{"formula": "Mo(C₅H4-tBu)2H₂ molecular crystal", "case": "crystal of discrete molecules packed in P1̄, 2 f.u. in the primitive cell", "xc": "r2SCAN+rVV10//rev-vdW-DF2", "remark": "the same calculation in rev-vdW-DF2 missed its lab check on differences between like compounds; melting and decomposition are ignored", "log10 of the 25 °C saturation vapor pressure in Pa": -4.0, "log10 of the 75 °C saturation vapor pressure in Pa": -1.0, "log10 of the 125 °C saturation vapor pressure in Pa": 1.3, "log10 of the 175 °C saturation vapor pressure in Pa": 3.0, "sublimation temperature at 1 Torr vapor pressure [K]": 421}
{"formula": "amorphous In-Ga-Zn oxide (In:Ga:Zn = 2:1:3)", "case": "Ga atom (bonded to 5 O at 1.90 to 2.00 Å), defect-free, quenched sample 3", "xc": "HSE06 on r2SCAN geometries", "remark": "such values missed their lab check; a learned potential made the glass", "⁷¹Ga NMR quadrupolar coupling parameter C_Q [MHz]": 22.8}
{"formula": "ordered Hf₀.₅Zr₀.₅O₂", "sg": "Pc", "case": "Ta_Hf–V_O pair, polar orthorhombic phase, alternating Hf/Zr (001) layers, charge state -3, O site coordinated by 2 Zr (2.04–2.16 Å) and 1 Hf (2.13 Å)", "xc": "r2SCAN meta-GGA", "remark": "such values missed their lab check, which had only other elements", "defect-induced change in the 3d binding energy of one zirconium atom 2.3 Å from the center of the defect (initial-state model, relative to the perfect crystal) [eV]": -1.65, "defect-induced change in the 3d binding energy of one zirconium atom 2.5 Å from the center of the defect (initial-state model, relative to the perfect crystal) [eV]": -1.34, "defect-induced change in the 4f binding energy of one hafnium atom 3.0 Å from the center of the defect (initial-state model, relative to the perfect crystal) [eV]": -0.60}
{"formula": "(101)-oriented alpha-cristobalite SiO₂ with 4.9 Q3 Si-OH surface sites per nm²", "case": "band of the torsion of OH bonded to Hf (one mode per cell) at the reacting site before the step Hf-O-H* + SiMe3(NMe2) → Hf-O-SiMe3* + HNMe2 (earlier: HfCl4 binds at O-H and loses Cl as HCl, then H2O replaces the grafted group's Cl with OH, releasing HCl (three times)), in-plane cell area of 1.6 nm²", "xc": "r2SCAN+rVV10", "remark": "not checked against measurements; less sure, as it couples to atoms that were held", "infrared intensity I_⊥ (per cell, field perpendicular to the surface plane) [km/mol]": 26}
{"formula": "third transition state in the aqueous cleavage of the Si-O bond of SiF3-OTi(OH)3 (a cluster model of a silicate of Ti) by OH⁻", "case": "3 further explicit waters, etchant at 1 mol/L, associative path; at this point: H transfer", "xc": "B3LYP-D4/C-PCM", "Si–O_LG distance (LG: leaving group) [Å]": 1.772, "imaginary-mode frequency ν_i (magnitude) [cm-1]": 594}
{"formula": "amorphous In-Ga-Zn-O (In:Ga:Zn = 1:1:2)", "case": "O atom (bonded to 2 Ga and 2 Zn; 3.60 Å from the defect) at an O vacancy holding one H (charge +1; as H on metal; the missing O was bonded to 1 In and 2 Zn; nearest metals Zn at 1.9 Å, Zn at 1.9 Å, In at 2.8 Å, Ga at 3.2 Å and Ga at 3.4 Å)", "xc": "HSE06 on r2SCAN geometries", "remark": "such values missed their lab check; a learned potential made the glass", "C_Q (e²qQ/h) of ¹⁷O [MHz]": -1.43}
{"formula": "amorphous Ga-Zn oxide (Ga:Zn = 1:5)", "case": "O atom (bonded to 1 Ga and 3 Zn; 2.81 Å from the defect) at an O vacancy (charge +2; the missing O was bonded to 4 Zn; nearest metals Zn at 1.9 Å, Zn at 2.0 Å, Zn at 2.3 Å, Zn at 2.4 Å and Ga at 2.9 Å)", "xc": "r2SCAN meta-GGA", "remark": "such values missed their lab check; a learned potential made the glass", "C_Q (e²qQ/h) of ¹⁷O [MHz]": -2.05, "EFG asymmetry parameter η": 0.68}
{"formula": "pristine Ir(111)", "case": "band of the antisymmetric C-H stretch of CH3 bonded to N (the 3rd highest in wavenumber of 3 such; 3 modes per cell) at the reacting site after the step Hf(NMe2)4 → Hf(NMe2)3* + NMe2*, in-plane cell area of 1.0 nm²", "xc": "r2SCAN+rVV10", "remark": "not checked against measurements; the product may have lower forms", "infrared intensity I_⊥ (per cell, field perpendicular to the surface plane) [km/mol]": 16}
{"formula": "diffusion of the interstitial Cu along the Σ17 (410)[001] symmetric tilt grain boundary in rock-salt TiN", "xc": "r2SCAN meta-GGA", "remark": "not checked against measurements", "activation energy for migration along [001] [eV]": 0.61}
{"formula": "cubic diamond (carbon)", "case": "N_C–Sn_C pair, charge 0, spin 1/2, about Cs symmetry, nucleus: C with 4 C at 1.53 to 1.55 Å, 2.34 Å from the atom with the most spin, mean of 2 alike", "xc": "HSE06 hybrid DFT", "smallest-magnitude principal component of the carbon-13 HFC tensor [MHz]": 37.4, "A(¹³C) principal value (second largest in magnitude) [MHz]": 37.7, "¹³C hyperfine tensor eigenvalue with the largest absolute value [MHz]": 48.5, "core-polarization correction to the ¹³C Fermi-contact hyperfine coupling [MHz]": -2.76}
{"formula": "Mn_Si at the coincidence interface of tetragonal WSi₂(110) with 3C-SiC(111) terminated by Si", "case": "interfacial solute density of one atom per 0.71 nm², 4:9 surface cells in coincidence at 0.2°, SiC side strained by -1.7% and -2.5%", "xc": "RPBE", "remark": "the same calculation in r2SCAN missed its lab check; an idealized interface, with no sites tried inside the SiC", "effect of solute on work of separation, per solute atom, Rice-Wang (positive = cohesion-enhancing, negative = embrittling), WSi₂-side fracture surface carrying the solute [eV]": -0.42}
{"formula": "single Ga adatom on suspended monolayer 1H (trigonal prismatic) MoS₂ with one Mo site occupied by Re", "xc": "r2SCAN+rVV10", "remark": "not checked against measurements", "through-plane migration barrier across the sheet from the landing site [eV]": 4.00}
{"formula": "Si(100)-(2×1), with one H on each dimer atom", "case": "band of the C-C stretch of CH3 bonded to C (mixed with the N-C stretch of CH2 bonded to C and N; Si-N stretch of N bonded to two C and Si; the lower in wavenumber of 2 such; one mode per cell) at the reacting site after the step Si-H* + Hf(NEtMe)4 → Si-NEtMe* + HfH(NEtMe)3, 1.2 nm² cell", "xc": "r2SCAN+rVV10", "remark": "the product may have lower forms", "harmonic vibrational wavenumber ν̃ [cm-1]": 918, "ν̃_harm with H replaced by ²H [cm-1]": 764}
{"formula": "BN (boron nitride)", "sg": "F4̄3m", "case": "C_N–Si_B pair, charge +1, spin 1/2, about C3v symmetry, nucleus: N with 4 B at 1.56 to 1.58 Å, 2.43 Å from the atom with the most spin, mean of 3 alike", "xc": "PBEsol on HSE06 geometries", "remark": "probably depends on the cell's size", "¹⁴N Fermi contact hyperfine constant [MHz]": 2.27, "axial part b of the ¹⁴N hyperfine interaction (A∥ = a_iso + 2b) [MHz]": 3.04, "quadrupolar coupling constant C_Q for nitrogen-14 [MHz]": 0.33, "spin density integrated over the atom's Voronoi cell [electrons]": 0.049}
{"formula": "intact Si-Si bond near the interface of SiO₂ atop strain-relaxed Si₀.₂₅Ge₀.₇₅(001)", "case": "0.4 Å into the Si0.25Ge0.75 from interface 1, at a site bonded to 1 Ge + 1 O + 2 Si", "xc": "HSE06 hybrid DFT", "remark": "one site in one model", "total spin magnetization in charge state 0 [Bohr magnetons]": 0.00, "shortest distance across the site, Si-Si (charge state 0) [Å]": 2.34}
{"formula": "N replacing O, plus added H, near the interface of an amorphous HfO₂ layer on amorphous InGa₃Zn₂O₈", "case": "at a depth of 0.6 Å in amorphous InGa₃Zn₂O₈ from interface 1", "xc": "HSE06 hybrid DFT", "remark": "one site in one model; the passivant doesn't stay bonded at the defect; this method missed its lab check", "isotropic hyperfine coupling constant A_iso of the 14N nucleus with the most spin density, charge state +3 [MHz]": 34.3}
{"formula": "11.2 H/nm² adsorbed on the initially bare 4H-SiC (112̄0) surface", "case": "removal of one surface atom as SiH4(g), surface area of 1.07 nm² per cell", "xc": "HSE06//r2SCAN+rVV10", "remark": "not checked against measurements; an upper bound", "E_rem, lowest value among the sites found, any ligands sourced from the surface [eV]": 7.61}
{"formula": "reaction Al(iPr-amd)* → Al* + iPr-amd* on Al/Cu-terminated η2-CuAl(001) (axes b < c < a)", "case": "iPr-amd: N,N'-diisopropylacetamidinate", "xc": "rev-vdW-DF2", "remark": "this method puts whole depositions too far uphill", "reaction energy for separately adsorbed reactants and products [eV]": -0.44}
{"formula": "decomposition of surface-bound Ru(PF₃) to Ru* and PF₃* on Al/Ru-terminated RuAl (110)", "xc": "rev-vdW-DF2", "remark": "this method puts whole depositions too far uphill", "reaction energy for separately adsorbed reactants and products [eV]": -0.58}
{"formula": "Ge(001)-2x1:Cl", "case": "reaction Si2H6(g) + Cl* → SiH3* + SiH3Cl(g) (exchange with a surface group; the two bonds swap partners) at a surface Sn atom next to Ge, A = 2.56 nm² per surface cell", "xc": "ωB97M-V//r2SCAN+rVV10", "remark": "not checked against measurements", "adsorption energy before reaction (negative if bound) [eV]": -0.46, "ΔE_rxn from the separated reactants to the separated products [eV]": -0.83, "energy of reaction from isolated reactants to adsorbed products, before any product desorbs [eV]": -1.06, "E_des of the gaseous product [eV]": 0.23}
{"formula": "aminated monoclinic HfO2(001), with 3.8 bridging NH2 and 3.8 bridging OH per nm², then modified (NH2 replaced by Br: 2.8 per nm²)", "case": "recoil ejection of Br from the surface, Br recoil perpendicular to and away from the surface, site 0.15 Å below the outermost atom, 2 Br–Hf surface bonds, cell area 1.06 nm², 0 K", "xc": "r2SCAN molecular dynamics", "remark": "not checked against measurements; it probably comes clear as an ion, and the cost of making it neutral is counted", "est. post-escape outward K.E. of Br (recoil energy 5.984 eV) [eV]": 0.09}
{"formula": "P-doped 2H-WSe₂ (P63/mmc) with 1% of Se sites substituted (3.2×10²⁰ cm⁻³)", "case": "non-SOC calculation, bulk layered phase, ordered array of charge-neutral dopants, undoped lattice constants from r2SCAN+rVV10", "xc": "LAK on r2SCAN+rVV10 geometries", "remark": "not checked against measurements", "unfolded spectral weight at the Fermi level [%]": 69, "proportion of the band's wavefunction weight on P sites at E = E_F [%]": 6.3, "contribution of the replaced host atom to the band at the Fermi surface before doping [%]": 0.3}
{"formula": "gaseous S(OiPr)2", "case": "name: diisopropoxosulfur", "xc": "ωB97M-V without VV10//ωB97X-D3(BJ)", "dipole moment [D]": 1.20}
{"formula": "initially clean Mo(110) with 28.6 H atoms added per nm²", "case": "recoil ejection of MoH2 from the surface, kick along the outward normal to the group MoH2 as a whole, which has 6 Mo-Mo and 5 Mo-H bonds to the surface and whose Mo lies 1.59 Å below the highest atom, 0.84 nm² cell at 0 K, one trajectory after a recoil of 6.639 eV, the departing fragment being the kicked atoms with any ligands that hung on them, less any that have broken away", "xc": "r2SCAN molecular dynamics", "KE_⊥ of the departing fragment at 193.99 fs [eV]": 0.53}
{"formula": "ferroelectric LiTaO3", "sg": "R3c", "case": "Pt on Li's site", "xc": "HSE06 hybrid DFT", "remark": "a charge may not be stable; a further charge may be stable; the carriers may be the host's own", "highest stable charge state [e]": 6}
{"formula": "a Si dangling bond (backed by three C) near the interface of SiO2 on the polar faces of 4H-SiC (model 3)", "case": "0.6 Å into the 4H-SiC from interface 1, the Si face, (0001), of 4H-SiC against SiO2, total charge 0, reaction: Si• + NH3 → Si-NH2 + H", "xc": "HISS", "remark": "one path at one site in one model; the dangling bond's spin starts on another atom; the bonds that change differ from those named; the released atom ends up bonded, not free; not checked against measurements", "initial-state energy relative to the isolated neutral dangling bond and gas-phase NH₃ [eV]": -0.87, "transition-state energy relative to the isolated neutral dangling bond and gas-phase NH₃ [eV]": -0.05, "final-state energy, E_FS, with the bare neutral dangling bond and NH₃ in the gas phase as the energy zero [eV]": -2.09}
{"formula": "hydroxylated hexagonal La2O3(0001), with 10.0 OH per nm²", "case": "C atom (in C7H11NZr; bonded to 3 H and N; one of 2 alike) of the adsorbed product of the step O-H* + O-Zr(C5H5)(NMe2)2* → (O)2Zr(C5H5)(NMe2)* + HNMe2 (earlier: ZrCp(NMe2)3 binds at O-H and loses NMe2 as HNMe2), coverage 0.83 per nm²", "xc": "r2SCAN ΔSCF on r2SCAN+rVV10 geometries", "remark": "not checked against measurements; one of several forms of this termination; the surface is metastable, as it has a lower form; the product may have lower forms", "initial-state part of the C 1s shift (relative to C bonded to 3 H and N in gaseous ZrCp(NMe2)3) [eV]": -0.81}
{"formula": "abstraction CrO₂Cl₂(g) + SiCl₃(g) → CrO₂Cl(g) + SiCl₄(g)", "xc": "ωB97X-D3(BJ)", "Hirshfeld charge q(Cr) in the first product [e]": 0.77, "Si–Cl internuclear separation for the new bond in the second-listed product [Å]": 2.02, "Mayer bond index for the Si-Cl bond formed in the second product": 1.25, "Hirshfeld partial charge q(Si) in the second product [e]": 0.34}
{"formula": "initially unpassivated InP(110) with bromine adsorbed to an areal density of 1.4 atoms/nm²", "case": "reaction HBr(g) → Br(surface) + 1/2 H2(g), surface area of 1.47 nm² per cell", "xc": "RPBE//r2SCAN+rVV10", "remark": "r2SCAN+rVV10 missed its lab check on metals", "mean ΔE_rxn from zero up to this coverage [eV]": -0.56}
{"formula": "NbSi2", "sg": "P6222", "case": "interstitial Ir", "xc": "RPBE on r2SCAN geometries", "remark": "not checked against measurements", "dissolution energy of Ir, referenced to bulk Ir [eV]": 2.14}
{"formula": "gaseous TiBr2I2", "xc": "ωB97X-D3(BJ)", "dipole moment [D]": 0.43}
{"formula": "gaseous CH2ClCH2Cl", "case": "name: 1,2-dichloroethane", "xc": "G0W0@ωB97X-D3(BJ)//ωB97X-D3(BJ)", "remark": "not checked against measurements", "binding energy of occupied level 9 counted down from the HOMO, degenerate levels counted once [eV]": 21.0, "binding energy of occupied level 10 counted down from the HOMO, degenerate levels counted once [eV]": 23.2, "binding energy of occupied level 11 counted down from the HOMO, degenerate levels counted once [eV]": 25.8, "binding energy of occupied level 12 counted down from the HOMO, degenerate levels counted once [eV]": 27.7}